Simulation summary

compound	symmetry	case	measured	functional	remark	result
AuCu4Zr	F-43m	(111) plane strained biaxially by +1.6%, remaining dimensions unchanged	-	PET-MAD-S 1.6 (machine-learned potential)	-	softest optical mode frequency at q = 0 (negative if unstable) 96.97 cm⁻¹
CdZn3SiO6	R3m	-	-	vdW-DF2	doubtful: the gap is so narrow that the bands may be inverted	CBM effective mass 0.10 m_e
Au3LiY4	P4/mmm	-	-	DFT-LDA	-	DOS within ~0.2 eV of EF 0.723 states/eV per atom
ordered Cd0.25Hg0.25Zn0.5Se	P3m1	shear strain of +4.5% between the [11-20] and [1-100] directions	-	PET-OMAD-S (machine-learned potential)	-	softest optical mode frequency at q = 0 (negative if unstable) 21.10 cm⁻¹
CuO3V	Cmcm	-	-	HISS	doubtful	calculated smallest valence-to-conduction band gap at the same k-point 2.030 eV
S	P3221	-	S (orthorhombic, Fddd): band gap = 2.6 eV	DFT-LDA	-	calculated band-gap energy 2.14 eV
B3Ca4LaO10	Cm	at p = 2.5 GPa	-	r²SCAN	-	softest optical mode frequency at q = 0 (negative if unstable) 24.53 cm⁻¹; average high-frequency dielectric constant 3.073; n_avg (long-wavelength limit, mean over directions) 1.753
TaNi2Cu	I4/mmm	on the lattice of HfNi2Cu	-	GGA-PBEsol	-	total magnetic moment per atom 0.00 μB/atom
ordered Ca4Sn0.5Ge0.5P	I4/mmm	-	-	WC	doubtful: it includes the strain energy of another functional's geometry	formation energy from the elements -0.79 eV/atom
Sn5Te	C2/m	-	-	r²SCAN+SOC	-	DOS within ~0.2 eV of EF 0.472 states/eV per atom
Al3W	Pm-3m	in the unit cell of TiAl3	-	r²SCAN	without LO-TO splitting	highest phonon wavenumber at q = 0 (without LO–TO splitting) 340 cm⁻¹
Mg2Sc2MoWO8	C2/m	+0.75% uniaxial strain along [010]	-	r²SCAN+D3(BJ)-ATM	not the ground state	calculated smallest valence-to-conduction band gap at the same k-point 1.032 eV
CsH6InLiRb	P3m1	biaxially strained by +1.6% in the (0001) plane	-	GGA-PBEsol	-	mean atomic volume 16.9 Å³/atom
CaMgZn2Al	I-4m2	+0.75% biaxial strain in the (001) plane	-	r²SCAN	-	calculated band-gap energy 0.00 eV
Cr5Se6Ti	P-31m	-	-	GGA-PBEsol	doubtful	bulk modulus B0 68 GPa
BrIPb	R-3m	-	-	HSE06+D3	-	softest optical mode frequency at q = 0 (negative if unstable) 12.61 cm⁻¹